H-Ge(111) surface with each top Ge atom singly terminated, etch step (*Ge)GeHF2 → *GeF + GeHF(g) (GeHF leaving), 1.25 nm² surface cell by r2SCAN+rVV10 (remark: this method missed its lab check on barriers; the products lie above the transition state; the saddle covers only part of the step) => activation energy barrier 1.39 eV, overall activation barrier including desorption (largest uphill energy difference from any state to a later one) 2.01 eV
orthorhombic Pmc2₁ MgZnO₂ with Al at 2.6×10²¹ cm⁻³ on 12.5% of Zn sites, atomically ordered alloy, neutral dopants on a regular lattice, r2SCAN cell of the dopant-free crystal, SOC off by HSE06 on r2SCAN geometries (remark: not checked against measurements) => doping-induced valence band edge shift (aligned at the host cores) -0.113 eV, VBM spectral weight 82 %, Al contribution to the valence band maximum 0.1 %, ΔEC on doping (host-core aligned) -0.347 eV, remaining spectral weight at the bottom of the conduction band 99 %, Al contribution to the conduction band minimum 2.4 %
WO(CH₃)Cl₃···Ga(CH₃)₂Cl product complex formed by gas-phase ligand exchange between WOCl₄ and Ga(CH₃)₃, calculated as a singlet by ωB97X-D3(BJ) => entropy difference ΔS vs. free reactants (298 K, 1 bar) -173.5 J/(mol K), d(Cl–Ga) of the additional bond between the reactants 2.41 Å, Mayer bond order of the extra chlorine–gallium bond connecting the two reactant fragments 0.43, Hirshfeld group charge Q of the atoms originating from the first reactant -0.06 e
HF-dosed β-Si₃N₄(0001) with 6.0 nm⁻² NH₂ and 6.0 nm⁻² NH, at HF coverage 1.3 nm⁻², reaction HF(g) → HF(surface, split or whole), 1.50 nm² surface cell by r2SCAN+rVV10 (remark: not checked against measurements) => ΔEr averaged over coverage from 0 to this value -1.38 eV, mean energy change of the reaction on going from 0.7 nm⁻² to this coverage -1.46 eV
rs-GaN with 12.5 cation% Mg and 4.17 cation% Mo, relaxed lattice parameters and positions (zero stress), one Ga₄₀Mg₆Mo₂N₄₈ SQS, no configurational averaging by DFT (LDA) (remark: not checked against measurements) => a-axis lattice constant 4.210 Å
ZrSiO4 in I41/amd, Al on Si's site, charge +1, spin 1, about C2 symmetry, nucleus: Al with 4 O at 1.68 to 1.79 Å, part of the defect, 1.79 Å from the atom with the most spin by DD-PBE0 on HSE06 geometries (remark: a lower, rearranged state exists; the isotropic part lacks core polarization) => ²⁷Al isotropic hyperfine coupling constant -22.5 MHz, ²⁷Al anisotropic hyperfine constant b (A∥ = a + 2b) 0.82 MHz
attack of HF₂⁻ on Si(OH)₃-OTi(OH)₃ (a cluster representing titanium silicate) that breaks the Si–O bond in water, 3 extra explicit H2O, [etchant] = 1 M, associative pathway by ωB97M-V/SMD//B3LYP-D4 (remark: this method missed its lab check; the metal has fewer neighbors than in many solids, so may react far more easily than its film; the metal may hold too few waters; forms with a further bridge, which can be much lower, were left out) => gas-phase electronic component of the free-energy barrier at 25 °C -14.3 kJ/mol, continuum solvation component of the Gibbs free energy barrier at 25 °C 44.9 kJ/mol, zero-point vibrational energy (ZPVE) contribution to the Gibbs energy of activation at 25 °C 0.9 kJ/mol, finite-temperature enthalpy correction to the Gibbs free energy barrier (without ZPVE) at 25 °C -2.1 kJ/mol, entropic contribution (−TΔS‡) to the Gibbs free energy of activation at 25 °C 5.3 kJ/mol
gaseous MoF5(NiPr2), name: (diisopropylamido)pentafluoromolybdenum by binary-encounter-Bethe (BEB) theory on G0W0 levels//ωB97X-D3(BJ) (remark: not checked against measurements) => 100 eV total electron ionisation (EI) cross-section 28.2 Å², 200 eV total electron ionisation (EI) cross-section 24.0 Å², 500 eV total electron ionisation (EI) cross-section 14.9 Å², 1000 eV total electron ionisation (EI) cross-section 9.26 Å²
a-Ga-Zn-O (cation ratio Ga:Zn = 2:1), O atom (bonded to 1 Ga and 2 Zn; 3.04 Å from the defect) at an O vacancy (charge 0; the missing O was bonded to 2 Ga and 1 Zn; nearest metals Zn at 1.6 Å, Ga at 1.7 Å, Ga at 2.4 Å, Ga at 3.1 Å and Ga at 3.2 Å) by LAK on r2SCAN geometries (remark: such values missed their lab check; a learned potential made the glass) => ¹⁷O QCC (C_Q) 5.19 MHz
Ag_i in amorphous GeSe₂, q = +1, cell-to-cell mean by r2SCAN+rVV10 on r2SCAN geometries (remark: not checked against measurements; a learned potential made the glass; the guest binds to a flaw of the glass in some cells) => activation barrier for moving 10 Å from the ground-state site 0.61 eV
H_O in a-GaZnO (Ga:Zn = 5:1), EF = EC, with ½O₂ and ½H₂ as reference states by HSE06 (relaxed in HSE06) (remark: a learned potential made the glass; not checked against measurements; at some sites another trap is over 1 eV lower) => formation energy spread (1σ) over sites at charge -1 0.42 eV
hafnium(IV) carbide in #225, vacancy-mediated Na diffusion, at a Hf lattice site with a paired Hf vacancy, rich limits bounded by the pure elements or by spontaneously forming vacancies, no competing compounds included by RPBE on r2SCAN geometries (remark: the same calculation in r2SCAN missed its lab check; a lower path may be missing; diffusion in real samples may be far faster) => Q with thermal equilibrium vacancies (Hf-rich limit) 9.97 eV, Q with thermal equilibrium vacancies (C-rich limit) 8.85 eV
zinc-blende ZnS, antisite S on the Zn sublattice (S_Zn), spin state with total moment 1 μB for defect charge +1 and 0 μB for defect charge 0 by DD-r2SCAN + one-dimensional multiphonon theory with HSE06 coupling (remark: the carrier changes its orbital on the way; from an extrapolated curve; such values missed their lab check badly, and real capture can be far faster) => hole capture cross-section σp at 300 K via direct multiphonon emission, defect charge q = 0 before capture 2.5e-15 cm²
clean AlAs(001)-c(4×4)β, neutral Ga atom on Al's site, 1.28 nm² cell by rev-vdW-DF2//r2SCAN+rVV10 (remark: r2SCAN+rVV10 missed its lab check) => ΔE(9→3) for segregation between atomic layers (negative if favourable) -0.08 eV, segregation energy, atomic layer 9 → atomic layer 5 (negative values favor segregation) -0.01 eV, segregation energy from the ninth to the seventh atomic layer (negative if favorable) 0.00 eV
Zn_6 cluster adsorbed on Ir(111), minimum-energy configuration found, non-reacted with the surface by RPBE (remark: the same calculation in r2SCAN+rVV10 missed its lab check) => energy gain per atom on clustering of isolated adatoms (positive if clustering is favourable) 0.11 eV, adatom detachment energy (one atom, final state an isolated adatom) 0.25 eV, formation energy per atom with respect to bulk metal -0.54 eV, average binding energy per atom of the supported cluster, free-atom reference (positive = bound) 1.28 eV, energy cost of dividing into two surface-bound clusters with 3 and 3 atoms 0.26 eV
zircon-type hafnium(IV) silicate, N-F pair (N_O–F_O), charge 0, atom: N with 1 Si at 1.62 Å and 2 Hf at 2.08 to 2.13 Å, part of the defect by PBEsol ΔSCF on r2SCAN geometries (remark: such values missed their lab check) => N 1s BE shift referenced to the nitrogen-on-oxygen defect with charge -1 0.72 eV